* amorphous In-Ga-Zn-O (In:Ga:Zn = 1:3:6), Zn atom (bonded to 4 O at 1.91 to 2.12 Å), sample 1, generated by quenching, no defect introduced: r²SCAN with semicore states (remark: such values missed their lab check; a learned potential made the glass) C_Q(⁶⁷Zn) 22.9 MHz
* an O vacancy with added 2 H near the interface of amorphous HfO2 on amorphous InGaZn4O7, 0.2 Å into the amorphous HfO2 from interface 1: DFT (r2SCAN) (remark: one site in one model; not checked against measurements) total binding energy with respect to 2 isolated H atoms (positive = stable), with the charge state held at 0 5.70 eV
* CHCHCHC* on Rh(211): rev-vdW-DF2 q_Bader(ads) -0.51 e, ΔΦ (after minus before adsorption) at one adsorbate per 1.07 nm² -0.43 eV, highest harmonic vibrational frequency of the adsorbate 3025 1/cm
* single Bi adatom on a MoS2 monolayer: DFT (PBEsol) (remark: the same calculation in r2SCAN+rVV10 missed its lab check on metal adatoms; the program warned about an electronic state) atomic adsorption energy with respect to the isolated atom (negative means binding) -0.335 eV
* nitrogen incorporated in place of oxygen in an amorphous oxide of In, Ga and Zn in the atomic ratio 2:3:1, at an O position whose bonds measured 1.81 and 1.87 Å to Ga and 2.25 Å to In before the defect was introduced: HISS (remark: a learned potential made the glass; not checked against measurements, and a related check on crystals missed; a single hole may be bound too weakly; one site in one model) (0/+1) thermodynamic transition level below the conduction band edge 1.57 eV, (−1/0) thermodynamic transition level below the conduction band edge 1.62 eV, (0/+1) thermodynamic transition level above the valence band edge 2.00 eV, (−1/0) thermodynamic transition level above the valence band edge 1.95 eV
* amorphous ternary oxide containing indium and zinc in a mole ratio of 1 to 2, Zn atom (bonded to 4 O; 2.94 Å from the defect) at an O vacancy holding one H (charge +1; as H on metal; the missing O was bonded to 1 In and 3 Zn; nearest metals Zn at 1.6 Å, Zn at 2.3 Å, In at 2.3 Å, Zn at 2.9 Å and Zn at 3.6 Å): DFT (r2SCAN) (remark: not checked against measurements; a learned potential made the glass; includes a lasting rearrangement of the glass; without the cell's charged background, about 0.2 eV higher per unit of positive charge; with the core hole its sign may differ) initial-state Zn 1s core-level shift (CLS) from the mean Zn binding energy in the defect-free film -0.21 eV, initial-state Zn 1s core-level binding energy shift relative to the same atom in the defect-free structure -0.12 eV
* ruthenium (Ru) (P6_3/mmc), F interstitial at the (0001) I2 stacking fault: PBEsol on r²SCAN geometries (remark: not checked against measurements) segregation energy for the most stable site in the planar fault, with negative values meaning binding -1.683 eV
* rutile tin dioxide (P4_2/mnm), phosphorus incorporated on the oxygen sublattice: DFT (r2SCAN) Bader charge of the P atom in charge state +5 2.34 e, Bader charge of the P atom in charge state +3 1.32 e, Bader charge of the P atom in charge state +1 0.15 e, Bader charge of the P atom in charge state 0 -0.58 e
* Ru adatom on free-standing graphene with a hexavacancy (one six-membered ring missing) whose 6 rim atoms are replaced by O: HSE06+rVV10 on r²SCAN+rVV10 geometries (remark: the same calculation in r2SCAN+rVV10 missed its lab check) binding strength at the deepest site, measured from the isolated atom (positive if bound) 1.19 eV, energy of the most strongly bound site measured from the adatom state on the pristine sheet 0.17 eV
* O dangling bond (backed by two Hf) near the interface of amorphous HfO2 on monolayer WS2, 1.2 Å into the amorphous HfO2 from interface 1, Fermi level at the VBM of monolayer WS2, against H2 molecules: HSE06+D3(BJ) (remark: one site in one model; not checked against measurements) formation energy relative to the H-passivated site (q = +1) 2.94 eV, formation energy relative to the H-passivated site (q = 0) 3.01 eV, formation energy relative to the H-passivated site (q = -1) 2.63 eV
* non-crystalline SiO2 with free OH at an areal density of 1.4 nm⁻², etch step (*O)3Si(OH) + HF(g) + HF(g) → (*O)2SiF(OH) + *OH + HF(g) (HF breaking the Si-O back bond, with a second HF as the proton's relay), initial coordination shell of the reacting Si: 4 O at 1.62, 1.63, 1.65 and 1.66 Å, scissile bond 1.66 Å, supercell area 1.45 nm²: RPBE//r²SCAN+rVV10 (remark: r2SCAN+rVV10 missed its lab check on barriers; a higher saddle may lie on the way; a lower adsorbed state, with the proton already passed, may exist; one patch of a glass that a learned potential made; one site of one small amorphous model; the surface is metastable, as it has a lower form) ΔE‡ relative to the adsorbed reactants 0.80 eV
* zirconium nitride (ZrN) (Fm-3m), random distribution of Al on the Zr sublattice, 2.9 defects per 100 lattice sites, i.e. 6% of the Zr sublattice: DFT (PBEsol) DOS at E_F 0.33 states/(eV atom)
* amorphous In-Ga-Zn-O (In:Ga:Zn = 10:1:1), In atom (bonded to 5 O; 3.56 Å from the defect) at an O vacancy holding one H (charge +1; as H on metal; the missing O was bonded to 2 In and 1 Ga; nearest metals Ga at 2.0 Å, In at 2.4 Å, In at 2.7 Å, In at 3.1 Å and In at 3.3 Å): LAK on r²SCAN geometries (remark: such values missed their lab check, which had only other elements; a learned potential made the glass; the sign means little, as η is near 1) C_Q(¹¹⁵In) -148 MHz
* ferroelectric orthorhombic hafnium oxide, interstitial hydrogen atom, N↑ − N↓ equivalent to 0 μB at q = +1 and 1 μB at q = 0: HISS (remark: one charge is never the lowest (negative U); this method missed its lab check) (0/+1) thermodynamic transition level above the valence band edge 6.27 eV, (0/+1) thermodynamic transition level below the conduction band edge 0.70 eV
* tetragonal (P42/nmc) Hf0.5Zr0.5O2 co-doped with La on 12.5% and Ti on 6.25% of the cation sites, with compensating vacancies on 3.12% of the O sites, fully relaxed Hf13Zr13La4Ti2O62 supercell, one special quasi-random structure: r²SCAN+rVV10 (remark: not checked against measurements; the tetragonal cell is distorted, and is tetragonal only on average) pseudocubic short-axis length 5.133 Å, intermediate pseudocubic lattice parameter 5.153 Å, longest cell edge in the pseudocubic setting 5.205 Å
* WSi2 thermal ALD with alternating WO2Cl2 and SiH3CH3 pulses, WO2Cl2 first, on Si-terminated tetragonal WSi2(112), doses: 10 Pa for 2 s then 100 Pa for 10 s, with 5 s purges: a mean-field microkinetic model on optB88-vdW//rev-vdW-DF2 (worse than guessing on published processes) (remark: this model missed its lab check; some by-products' volatility is assumed; saturation is unsure, as dense layers rebuild the surface; no growth of WSi2, with solid SiO2 favoured; that may be false, as this functional puts deposition too far uphill; not yet steady) net Si GPC at 200 °C 0.00 atoms/nm², net W GPC at 200 °C 0.00 atoms/nm²